| formula | space group | functional | minimum titanium–oxygen bond distance d_min [Å] | minimum iron–oxygen bond distance d_min [Å] |
|---|---|---|---|---|
| iron dititanate | C2/c, no. 15 | r2SCAN+U | 1.82 | 2.08 |